Simulation summary

- CuRb₄Si₂O₇ (space group P1̄), O-site S (site 3 of 4), 1/14 substitution: TASK net spin magnetic moment per cell 1.993 μ_B, maximum site-projected spin moment 0.583 μ_B
- Al₄TaTi (space group Cmcm), (010) facet, slab thickness = 18.2 Å: hybrid DFT (HSE06) calculated energy gap 0.00 eV
- Pd₆VTa (space group P4/mmm), vanadium-site Ti, 1/4 substitution: DFT (r2SCAN) average DOS within approximately ±0.4 eV of the Fermi level 0.510 states/eV per atom, net spin magnetic moment per cell 7.977 μ_B, maximum site-projected spin moment 2.251 μ_B
- In6N3PAs2 (space group P31m), (10-10) surface, 11.5 Å film: hybrid DFT (HSE06) electron affinity 4.65 eV
- stannite copper cadmium tin sulfide: hybrid DFT (HSE06) (remark: doubtful) calculated largest Eg near the Fermi energy 1.155 eV; vs lab value: band gap 1.4 eV (tetragonal)
- ordered SnS₀.₅Te₀.₅ (space group Pmc2₁): hybrid DFT (HSE06) calculated largest Eg near the Fermi energy 0.554 eV, calculated energy of the lowest unoccupied state relative to the highest occupied state 0.554 eV
- tetragonal sodium borohydride (space group P4₂/nmc), (110) facet, slab thickness = 9.0 Å: sX-LDA calculated smallest direct gap 6.857 eV
- Ba5Sr2, (11-20) film, about 10 Å thick ({110} on the underlying cubic axes), with Ca for the outermost Ba: hybrid DFT (HSE06) E_vac − EF 2.58 eV
- D022 niobium trialuminide (space group I4/mmm), Al-site vanadium (site 2 of 2), 1/27 substitution: DFT (PBEsol) average DOS within approximately ±0.4 eV of the Fermi level 0.300 states/eV per atom, electron spin polarization in an energy window around EF 17.37 %, net spin magnetic moment per cell 1.087 μ_B, maximum site-projected spin moment 0.892 μ_B
- Ag₄Rb₂S₃ (space group C2/m), S-site Se (site 2 of 3), 1/12 substitution: DFT-LDA (remark: doubtful: it includes the strain energy of another functional's geometry) substitution energy 0.29 eV
- SnCu₂S₂Se (space group Cmc2₁), (110) facet, slab thickness = 5.8 Å: DFT (r2SCAN) calculated smallest direct gap 0.857 eV
- NiIrBaSi₂ (space group I4̄m2), Ir-site Ru, 1/5 substitution: DFT (r2SCAN) substitution energy 0.31 eV
- Sc₄SiSe₃ (space group I4/mmm), neutral vacant Si site, vs. pure elements, 32 atoms/cell: DFT (r2SCAN) formation energy E_f 2.59 eV
- PtSiS (space group Pca21): WC direction-averaged hole mass mh (harmonic mean) 0.390 mₑ
- NaICl₂ (space group P6₃/mmc), (112̄0) facet, slab thickness = 10.9 Å: DFT (PBEsol) surface energy γ 0.10 J m-2
- Ni₂ScSb (space group P6₃/mmc), (101̄0) facet, slab thickness = 7.2 Å: hybrid DFT (HSE06) calculated energy gap 0.00 eV
- ordered Mg₀.₅Cd₀.₅Te (space group Pmc2₁), Mg-site Bi, 1/8 substitution: DFT (r2SCAN) calculated largest Eg near the Fermi energy 1.058 eV, calculated energy of the lowest unoccupied state relative to the highest occupied state 0.648 eV
- MnFe2Ni (space group R-3m), (11-20) surface, 3.6 Å film: HISS (remark: doubtful) E_vac − EF 3.69 eV
- Tl2ReBr6 (space group C2/m), sheet, 1 layer: DFT-LDA (remark: not the ground state) ionisation energy 5.74 eV
- FeLiSiO₄ (space group Pc): r2SCAN+rVV10 maximum site-projected spin moment 3.887 μ_B
- Ti4InGeN2 (space group P-6m2): DFT (PBEsol) bulk modulus K 166 GPa
- Co₄Ir₃ (space group R3̄m): r2SCAN+rVV10 average DOS within approximately ±0.2 eV of the Fermi level 1.005 states/eV per atom, electron spin polarization in an energy window around EF -43.04 %, maximum site-projected spin moment 2.068 μ_B
- Ag₃Pt (space group P6̄m2), Pt-site Ga, 1/9 substitution: DFT (r2SCAN) substitution energy -0.35 eV
- CoCrAs2 (space group Pmn21), (100) surface, 6.9 Å film: SevenNet-0 (machine-learned potential) surface energy γ 1.18 J m-2
- Hf3Se4Te2 (space group C2/m), sheet, 2 layers: rVV10 cleaving energy 0.39 J m-2
- InCuRhNb (space group F4̄3m): DFT (PBEsol) (remark: without LO-TO splitting) highest optical phonon frequency at Γ 188 cm-1
- SnAu₂Ba₂ (space group Immm), (100) facet, slab thickness = 7.1 Å: SevenNet-0 (machine-learned potential) surface energy γ 0.37 J m-2
- Ca2Zn3Ga4Al (space group P-4m2): DFT-LDA (remark: doubtful) average DOS within approximately ±0.4 eV of the Fermi level 0.295 states/eV per atom
- GaZnNb (space group P4/nmm), (001) facet, slab thickness = 13.6 Å: HISS (remark: doubtful) E_vac − EF 4.27 eV
- RaSb₂O₆ (space group P3̄1m): DFT (PBEsol) average electron effective mass 0.38 mₑ
- Al₃PdTa₂ (space group P6₃/mmc), (101̄0) facet, slab thickness = 4.5 Å: HISS E_vac − EF 4.45 eV
- CoTaSi (space group Pnma), neutral vacant Co site, vs. pure elements, 24 atoms/cell: vdW-DF (remark: doubtful: it includes the strain energy of another functional's geometry) formation energy E_f 1.75 eV